Computed values

compound  space group  case  method  remark  result
Zn3SSeTe  Imm2  (100) surface, 8.1 Å film  rSCAN  -  ionization energy 5.6 eV
Au7 Ga2 In2  C2/m  -  BEEF-vdW  doubtful: it relaxed to a cell whose proportions differ from the given one's by over 8%  formation energy -0.1 eV/atom
C1 Hf1 Ti2 (100) surface  Cmmm  t_film = 6.9 Å  r2SCAN+SOC  -  density of states within about 0.2 eV of the Fermi level 1.020 states/eV per atom
Cu4 Ru1 Y5  -  slab cut parallel to the (110) plane, thickness ≈ 7 Å, Pd substituted for the outermost Cu  r2SCAN  -  calculated band gap 0.0 eV
Mg3 N4 Sn1 Sr1  Cm  -  PBEsol  -  elastic Debye temperature 459.9 K
Ge1 S5 Se5 Sn4  Cm  -  HSE06+D3  -  lattice constant a 31.89 Å; lattice constant b 3.684 Å; lattice constant c 6.199 Å; density 5.027 g/cm³; mean distance to the nearest neighbour 2.560 Å; β of the conventional cell 90.40 °
As1 Ge3 P2  C2/m  two-dimensional (2D) nanosheet, 1L nanosheet  rVV10  -  electron affinity 4.1 eV
In1 O6 Sc3  Cm  Zn incorporated on the Sc sublattice (site 1 of 3), x_Zn = 16.7%  HSEsol  -  calculated widest gap near the Fermi level 3.962 eV; calculated gap between filled and empty levels 0.523 eV; net spin moment of the cell 1 μB; largest spin moment on one atom 0.249 μB
YPt2Sn  P63/mmc  (10-10) surface, 3.9 Å film  SOGGA  doubtful: it includes the strain energy of another functional's geometry  surface energy 1.9 J/m2
Au2AgAl  P4/mmm  -  r2SCAN  -  volume 17 Å³/atom
Cd2 Cu1 Ga1 Te4  I-42m  -  PBEsol  -  calculated widest gap near the Fermi level 0.334 eV; calculated gap between filled and empty levels 0.334 eV
Fr3 Lu1 S6 Y2  C2/m  -  PBEsol  -  hole mass (harmonic mean over directions) 0.571 m_e; shear modulus (Hill average) 27.97 GPa; Young's modulus (Hill average) 69.82 GPa; highest zone-centre vibration of the computed cell 270.5 cm⁻¹; energy of mixing from FrLuS2 and FrYS2 in the R-3m structure 0.708 meV/atom; Poisson's ratio (Hill average) 0.248
Ag4 Au1 Ca1 Mg1  I-4m2  -  PBEsol  -  formation energy -0.3 eV/atom
Cs3Rb2AuBi2  R-3m  -  HSE06  -  calculated widest gap near the Fermi level 0.991 eV; calculated gap between filled and empty levels 0.991 eV
Pd1 Pt2 Ta1 (100) surface  Pmmn  t_film = 13.6 Å  HSE06  -  work function 5.0 eV
Rb2KTlI4  P2/m  neutral K-on-Rb antisite (site 1 of 2), 32-atom cell, from the pure elements  r2SCAN  -  formation energy 0.1 eV